Computed values

According to DFT-r2SCAN, Sr2RuZrO6 (strontium ruthenium zirconium oxide) [#123] has a total magnetic moment per atom of 0.2 Bohr magnetons per atom.